DFT results

Within PET-OMat-S (machine-learned potential), WRh2Al [P4/mmm] (+1% biaxial strain in the (100) plane) is found to have an E_strained − E_unstrained of 4.255 meV atom⁻¹ and a ⟨σ∥⟩ (tension positive) of 4.692 GPa. Within DFT (PBEsol), NaK₅P₂ [P3m1] (remark: doubtful: the gap is so narrow that the bands may be inverted) is found to have an average electron effective mass of 0.11 m0. Within SCAN+rVV10, Ti₆Bi₂P [P6̄2m] is found to have a calculated band gap of 0.00 eV. AgInSiSe₄ [I4̄] was studied in PBE0, where its calculated band gap equals 2.94 eV. Within r2SCAN meta-GGA, La₆GePb₂ [Amm2] is found to have a DOS near EF (about ±0.2 eV) of 0.800 states/eV per atom. NaAgMnH₆ [F4̄3m] was studied in DFT (PBEsol) (remark: doubtful), where its hole effective mass (harmonic mean over directions) equals 0.545 m0. Sc₂N₃ [P3̄m1] was studied in DFT (PBEsol) (remark: doubtful), where its DOS near EF (about ±0.2 eV) equals 0.944 states/eV per atom. Within r2SCAN meta-GGA, V₄N [Pm3̄m] is found to have an E_f of -0.54 eV/atom. C₂As₂F₁₂N₂Te₄ [P2₁/c] (pressure: 4 GPa) was studied in HSE06+D3(BJ), where its atomic volume equals 15.7 A^3/atom. Hf₅Al₂N₃ [R3̄m] (under uniaxial strain of +0.5% in the [112̄0] direction) was studied in PET-MAD-S 1.6 (machine-learned potential), where its E_strained − E_unstrained equals 0.284 meV atom⁻¹ and its uniaxial stress (tension positive) equals 1.268 GPa. Within DFT (PBEsol), CsRbTeSe [P3m1] is found to have a calculated band gap of 0.38 eV. Within rev-vdW-DF2, TaWMo2S8 [Cm] (-2.4% biaxial strain in the (100) plane) is found to have an atomic volume of 17.5 A^3/atom.